According to DFT-r2SCAN, a film of Tc3Co on amorphous HfO2 (remark: a learned potential made the glass) has a work function of the parted electrode of 4.277 eV and a unrelaxed work of separation of 2.499 J/m².
At the r2SCAN+rVV10 level, tetragonal InGaP2 (001) [zincblende (100)] covered by tetragonal ZrSiS (001) (remark: this method failed a lab check: work of separation) shows a work of separation of 0.31 J/m².
According to a dielectric-dependent hybrid with spin–orbit coupling, the LaxBi1−xLuO3 (x = 0.5)–BaSnO3 heterointerface on LaScO3(001) has a hole barrier from the first layer into the second of 1.831 eV, a calculated first layer's gap of 3.872 eV and a calculated second layer's gap of 3.431 eV.
At the r2SCAN+rVV10 with HSE06 band edges level, WTe2 on PtS2 (remark: this method failed a lab check: barrier for holes) shows a hole barrier from the lower sheet into the upper of -2.017 eV.
At the DFT-r2SCAN level, a film of crystalline IrRu on amorphous Al2O3, with 4.5 interfacial O atoms per nm² (remark: a learned potential made the glass) shows a work function of the parted electrode of 5.997 eV and a unrelaxed work of separation of 1.719 J/m².
At the r2SCAN with HSE06's opening level, amorphous SiO2/largely crystalline HfO2 with a mixed oxide layer of 50% Ba and 50% Nb (remark: a learned potential made the glass) shows a calculated slab gap of 4.287 eV.
At the DFT-r2SCAN level, Na as an interstitial at the interface of SiO2 on Si(001), abrupt model (0.42×10¹⁴ per cm²) (remark: an idealized interface; this method failed its lab check) shows a segregation energy (from the interior of Si) of -2.52 eV.
According to DFT-r2SCAN, the AuIn2/InGaAs2 (001) metal-semiconductor junction has an interface energy of 1.04 J/m².
According to DFT-r2SCAN, a film of crystalline TaN on amorphous ZrO2, with 2 interfacial O atoms per nm² (remark: a learned potential made the glass; this method failed its lab check) has an effective work function of 4.540 eV.
According to r2SCAN+rVV10, tetragonal Zr3GeO8 (101) covered by monoclinic Ag2SiS3 (001) has a work of separation of 0.96 J/m², a shortest distance across of 2.26 Å and an interface dipole of 0.82 eV.
According to HSE06 with spin–orbit coupling, ZnS0.0625Se0.875Te0.0625/GaAs on GaAs(110) (remark: this method failed a lab check: barrier for electrons) has an electron barrier from the first layer into the second of -0.077 eV.
At the r2SCAN+rVV10 level, the Tl (0001)/fluorite-type BaF2 (111) interface shows a spacing of 2.85 Å.
According to r2SCAN+rVV10 with dielectric-dependent hybrid r2SCAN band edges, tetragonal MgSiAs2 (110)/tetragonal AgGaSe2 (110), coincidence cell 2 (remark: this method missed its lab check) has a valence offset (film less substrate) of 0.22 eV and a conduction offset (film less substrate) of 0.59 eV.
At the r2SCAN+rVV10 with HSE06 band edges level, Pm-3m SrTiO3(110) on Pm-3m LaAlO3(110) shows a valence offset (film less substrate) of 0.03 eV and a conduction offset (film less substrate) of -1.50 eV. In experiments on the interface of SrTiO3 with LaAlO3, the valence band offset is 0.15 eV (LaAlO3's edge is the higher).
At the r2SCAN+rVV10 level, I-42d CuInTe2(110) on F-43m BP(110) shows a work of separation of 1.01 J/m², a shortest distance across of 2.18 Å and an interface dipole of -0.75 eV.
At the HSE06 with spin–orbit coupling level, the AlxGa1−xN (x = 0.3125)–GaN heterointerface on In0.3125Al0.6875N(0001) shows an electron barrier from the first layer into the second of -0.336 eV, a calculated first layer's gap of 3.489 eV and a calculated second layer's gap of 2.978 eV.